Sc2Ge5 (Cmmm, #65)
functional: DFT (r2SCAN)
D_calc: 5.89 g/cm^3
formation energy with respect to competing phases: 144 meV atom⁻¹
energy of cohesion: 4.29 eV atom⁻¹
DOS at E_F: 0.32 per eV per atom

Al2SnO5 (C2/c, #15)
functional: r2SCAN+rVV10
volume per atom: 9.7 Å³ per atom

Co2TaO6 (P-31m, #162)
functional: DFT (r2SCAN)
total magnetic moment per atom: 0.11 Bohr magnetons per atom

L10 FePd (P4/mmm), (201) surface
functional: DFT (r2SCAN)
work function Φ: 4.36 eV

Ge4Te (Cmcm)
functional: r2SCAN+rVV10
volume per atom: 25.6 Å³ per atom

Zn2OS (P3, #143)
functional: r2SCAN+rVV10
computed smallest direct gap: 1.44 eV

LiMoAsS (P63mc)
functional: r2SCAN+rVV10
incompressibility: 85 GPa

Pd2Se (Pnma, #62)
functional: DFT (r2SCAN)
rigidity modulus: 16 GPa
Young's modulus: 46 GPa

Sr2TiSiO6 (I41/amd)
functional: DFT (r2SCAN)
total magnetic moment per atom: 0.00 Bohr magnetons per atom

Cu2MoTe5 (P1)
functional: r2SCAN+rVV10
volume per atom: 25.8 Å³ per atom

Hg2In2Se3 (R-3m, #166)
functional: r2SCAN+rVV10
D_calc: 8.28 g/cm^3
formation energy with respect to competing phases: 26 meV atom⁻¹
energy of cohesion: 2.56 eV atom⁻¹
DOS at E_F: 0.25 per eV per atom

sodium indate (R-3m, #166)
functional: derived from G₀W₀@HSE06
E_g(G0W0) − E_g(HSE06): 1.09 eV

Al2GeTe (I-42d, #122)
functional: HSE06, with r2SCAN's spin-orbit correction
computed absorber band gap in the cell: 1.47 eV

SnP2S7 (C2, #5)
functional: r2SCAN+rVV10
computed smallest direct gap: 1.72 eV

Mg3Sc2Si3O12 (Ia-3d)
functional: DFT (r2SCAN)
formation energy: -3.19 eV atom⁻¹

CaTh2Sc (Fm-3m, #225)
functional: DFT (r2SCAN)
volume per atom: 31.4 Å³ per atom

SrMnO2 (P6_3mc, #186)
functional: DFT (r2SCAN)
total magnetic moment per atom: 0.00 Bohr magnetons per atom

MgNpRuO6 (P-1, #2)
functional: DFT (r2SCAN)
volume per atom: 11.7 Å³ per atom

LiAlW2N4 (P-3m1), (0001) surface
functional: DFT (r2SCAN)
remark: may be polar
surface formation energy: 2.20 J m⁻²

In2SiO3 (Cmc21)
functional: DFT (r2SCAN)
volume per atom: 18.4 Å³ per atom

MgVSe2 (Pmma, #51)
functional: r2SCAN+rVV10
total magnetic moment per atom: 0.00 Bohr magnetons per atom

L10 TiGa
functional: DFT (r2SCAN)
volume per atom: 15.4 Å³ per atom

Sc2Pd3PtGa2 (Pn-3m)
functional: DFT (r2SCAN)
formation energy: -0.93 eV atom⁻¹

TaFe3 (Cmcm, #63)
functional: DFT (r2SCAN)
incompressibility: 188 GPa

MoSbS4 (P1, #1)
functional: r2SCAN+rVV10
computed electronic band gap: 0.27 eV

La3Nb2Ge2 (Cmmm, #65)
functional: DFT (r2SCAN)
remark: the magnetic order is undecided
total magnetic moment per atom: 0.00 Bohr magnetons per atom

CrSn3P4 (P-1)
functional: r2SCAN+rVV10
volume per atom: 20.5 Å³ per atom

LuRu3B2 (P6/mmm, #191), (21-31) surface
functional: DFT (r2SCAN)
work function Φ: 4.21 eV

Co2Rh (Pnma, #62), (110) surface
functional: DFT (PBEsol)
work function Φ: 4.76 eV

KGaTe2 (Fdd2, #43)
functional: r2SCANh
total magnetic moment per atom: 0.00 Bohr magnetons per atom

SnNbF6 (I4/m, #87)
functional: r2SCAN+rVV10
total magnetic moment per atom: 0.00 Bohr magnetons per atom

Th2N2Te (I4/mmm, #139)
functional: hybrid DFT (HSE06)
computed smallest direct gap: 2.34 eV